With PW6B95-D3(BJ)//ωB97X-D3(BJ), we obtain for the homogeneous gas-phase silylation step Zn(C2H5)2 + Si2H6 → Zn(C2H5)(SiH3) + SiH3CH2CH3 (remark: not checked against measurements) an activation enthalpy at 298 K (from separated reactants, singlet path) of 124.9 kJ/mol. With r2SCAN+rVV10 on rescaled rev-vdW-DF2 geometries, we obtain for O in place of one Mo atom 4.1 Å below the Si-terminated Mo3Si(110) surface (O relaxes off the site) (remark: the same calculation in rev-vdW-DF2 missed its lab check on pure metals) a substitution energy (O taken from gaseous H2O minus H2, Mo returned to solid Mo) of 2.95 eV. Calculations on Al(CH3)3 adsorbate on RuAl(100), Al-terminated with r2SCAN+rVV10//rev-vdW-DF2 (remark: the same calculation in rev-vdW-DF2 missed its lab check on binding energies) yield a harmonic free energy of adsorption at 10 Pa (200 °C) of -0.24 eV, a harmonic free energy of adsorption at 10 Pa (300 °C) of 0.05 eV and a harmonic free energy of adsorption at 10 Pa (400 °C) of 0.34 eV. With rev-vdW-DF2, we obtain for Ru(C2H5)Cp(CO)2 adsorbed on Ru(0001) (remark: this method missed its lab check on binding energies) a harmonic free energy of adsorption at 10 Pa (200 °C) of -1.31 eV, a harmonic free energy of adsorption at 10 Pa (300 °C) of -0.99 eV and a harmonic free energy of adsorption at 10 Pa (400 °C) of -0.68 eV. With PBE0-D3(BJ), we obtain for the gas-phase reaction In(nPr)3 → In(nPr)2 + nPr a In-C distance to the leaving ligand in the reactant of 2.183 Å, a total Wiberg-Mayer bond order to the leaving ligand of 0.83, a relaxed force constant of the bond that breaks of 172 N/m, a Bader charge on the leaving ligand in the reactant of -0.40 e and an electronic dissociation energy to unrelaxed fragments of 284 kJ/mol. Calculations on γ2′-AuCd (lattice parameters b < a < c) with PBEsol + Boltzmann transport with electron-phonon scattering (remark: the same calculation in r2SCAN missed its lab check) yield a phonon-limited resistivity at 295 K (along a) of 5.25 μΩ cm, a phonon-limited resistivity at 295 K (along b) of 6.45 μΩ cm, a phonon-limited resistivity at 295 K (along c) of 6.41 μΩ cm, a phonon-limited resistivity at 295 K (from the conductivity's mean over directions) of 5.98 μΩ cm and an electron mean free path at 295 K, as ρλ over the phonon-limited resistivity of 15.1 nm. With optB88-vdW//rev-vdW-DF2, we obtain for *MoOI → *MoO + *I over Mo(110) (remark: this method puts whole depositions too far uphill) a reaction energy (each species adsorbed separately) of 0.23 eV. With r2SCAN+rVV10//rev-vdW-DF2, we obtain for the reaction SiCl2N(C(CH3)(NCH3))(CH3)* → SiClN(C(CH3)(NCH3))(CH3)* + Cl* on Si-terminated MnP-type RhSi(011) (axes b < a < c) (remark: the same calculation in rev-vdW-DF2 missed its lab check) an activation barrier from the adsorbed reactant of 0.13 eV.